Calculated properties

harmonic transition-state theory on r2SCAN+rVV10//rev-vdW-DF2 gives the elementary step acacH* → acac* + H* on the (10-15) surface of ruthenium (Hacac: acetylacetone (enol), acac: acetylacetonate) (remark: the same calculation in rev-vdW-DF2 missed its lab check on barriers) a decadic logarithm of the forward rate coefficient in s⁻¹ at 200 °C of 7.4, a decadic logarithm of the forward rate coefficient in s⁻¹ at 300 °C of 8.4, a decadic logarithm of the forward rate coefficient in s⁻¹ at 400 °C of 9.1, a lg(k_rev/s⁻¹) at 300 °C, site-normalised, unit coverages of 1.3 and a reactive sticking coefficient at 300 °C (log10) of 0.0.
PBEsol ΔSCF on r2SCAN+rVV10 geometries predicts that a Hf atom (bonded to 4 I, and to O of the surface) of intact adsorbed HfI4 on surface-hydroxylated m-HfO2(-111) (2.3 OH_t and 2.3 OH_br per nm²) (0.76 nm⁻² coverage) (remark: not checked against measurements; at best metastable, as a reacted form is lower; a bond of the surface opens; less sure for a transition metal in a compound) has a Hf 4f7/2 binding energy shift relative to Hf bonded to 4 I in gas-phase HfI4 of -1.21 eV.
r2SCAN+rVV10 predicts that the band of the Si-Si stretch of SiH3 bonded to Si (mixed with the motion of the slab's own bonds; one mode per cell) at the reacting site after the step SiH4(g) → SiH3* + H* (at two neighbouring top atoms (bare Si and bare Si)) on Si(111) covered with hydrogen except at the reacting site (A_cell = 1.2 nm²) (remark: the product may have lower forms) has an average length of the stretching bonds of 2.340 Å, a Cartesian IFC between the bonded atoms in the bond direction of 8.9 eV/Å² and a weight of the assigned motion in the band of 75 %.
ωB97M-V/SMD//B3LYP-D4 predicts that Si–O bond cleavage by aqueous F⁻ in the low-k organosilicate cluster model Si(CH3)3-OH (associative attack at 1 molar etchant, with 3 more water molecules included explicitly) (remark: this method missed its lab check) has an Eel(reactant complex) − Eel(separated reactants) of -39.4 kJ mol⁻¹, an Eel(TS1, Si-F formation) − Eel(separated reactants) of 29.4 kJ mol⁻¹, an E_elec rel. to isolated reactants (INT, adduct) of 12.9 kJ mol⁻¹, a relative electronic energy of TS2 (Si-O scission, separated reactants as zero) of 37.9 kJ mol⁻¹ and a ΔEel(separated reactants → product complex) of 19.4 kJ mol⁻¹.
r2SCAN+rVV10 predicts that rutile TiO2 with 1 Ge for Ti in 8 formula units ((110) film clamped to the lattice of RuO2, space group Cm, the ideal rutile cell's axes a ≤ b) (remark: not checked against measurements; for one orientation of the dopants) has a lattice constant a of 4.480 Å, a cell length b of 4.480 Å, a c of 3.106 Å, a formula-unit volume of 31.17 Å3 and a largest cell-angle deviation Δθ_max from 90° of 0.5 degrees.
r2SCAN-D4//ωB97X-D3(BJ) gives the gas-phase dissociative ionization e⁻ + GeMe2(NMe2) → GeMe(NMe2) + CH3⁺ + 2 e⁻ (remark: not checked against measurements) a thermodynamic threshold energy at 0 K of 11.58 eV.
r2SCAN ΔSCF on r2SCAN+rVV10 geometries gives a surface In atom (bonded to 3 O, and to O of the adsorbate; 1.5 Å below the adsorbate-free surface's top heavy atom) beside reacted H2O (split into OH (on Ga and In) and H (on O)) on pristine surface of amorphous InGaZnO4 (0.86 nm⁻² coverage) (remark: its lab check passed, but had no case like this; one small patch, and a learned potential made the glass; other products may be lower) a ΔBE(In 3d5/2) vs. the substrate peak of 0.79 eV, an initial-state component of the In 3d5/2 binding energy shift with respect to the substrate line of 0.67 eV and an In 3d5/2 final-state shift vs. the substrate line of 0.12 eV.
transition-state theory on PBEsol predicts that a single Rh adatom at a B-type step on Rh(111) with Co in every other edge site (remark: the same calculation in r2SCAN+rVV10 missed its lab check on barriers; the added element's arrangement is assumed) has a rate constant k(25 °C) per path for descent of the step by hopping of 2900 s⁻¹, a rate constant k(100 °C) per path for descent of the step by hopping of 170000 s⁻¹, a rate constant k(250 °C) per path for descent of the step by hopping of 1.8e+07 s⁻¹ and a rate constant k(400 °C) per path for descent of the step by hopping of 2.3e+08 s⁻¹.